Formula  Space group  System  Method  Remark  Result  experiment
Zr2Se  Pnnm, no. 58  (310)-oriented surface  r²SCAN+rVV10  -  surface energy 1.60 J/m2  -
Sr4LiB3N6  Im-3m, no. 229  -  DD-RSH-CAM with spin-orbit coupling  -  calculated band gap 4.16 eV  -
Mg2CdZn2S5  P1  -  r²SCAN  -  electronic permittivity by r2SCAN 4.67  -
BeZn3Te4  P-43m, no. 215  -  r²SCAN+rVV10  no self-trapped carrier was found  hole self-trapping energy 0.00 eV  -
GaAu2Pd5  I4/mmm, no. 139  (112)-oriented surface  r²SCAN  -  work function 4.92 eV  -
V23Sc4Ge24Sb  C2, no. 5  -  r²SCAN  -  formation energy -0.41 eV/atom  -
CrBi14O24  P1, no. 1  -  r²SCAN+rVV10  with most of the surface rearranged  flatness of the equilibrium shape 1; share of the equilibrium shape on its main form of face 21 %  -
CoZr3As2  Pnma, no. 62  -  a learned potential, on slabs that it relaxed and DFT didn't  -  mean surface energy of the equilibrium shape, from slabs that a learned potential relaxed and DFT didn't 1.83 J/m²; share of the equilibrium shape on its main form of face, from slabs that a learned potential relaxed and DFT didn't 29.1 %; flatness of the equilibrium shape, from slabs that a learned potential relaxed and DFT didn't 1.05; elongation of the equilibrium shape, from slabs that a learned potential relaxed and DFT didn't 1.03; sphericity of the equilibrium shape, from slabs that a learned potential relaxed and DFT didn't 0.95  -
Al2Na2Si3O10  C2, no. 5  -  r²SCAN  -  formation energy -2.94 eV/atom  Al2Na2Si3O10 (phase not stated): formation enthalpy = -1242 kcal/mol (298 K)
HgRb2SiSe4  I-42m, no. 121  -  the study of doping limits (r²SCAN, against HSE06's band edges)  -  n-type doping limit below the conduction-band bottom 1.45 eV  -
Hf4MgN5  C2/m, no. 12  point defect v_N×  r²SCAN  -  change of the net moment by a vacancy 0.00 μB  -
ZnMoTeO6  P21212  -  r²SCAN+rVV10  -  shear modulus 34 GPa; Young's modulus 88 GPa  -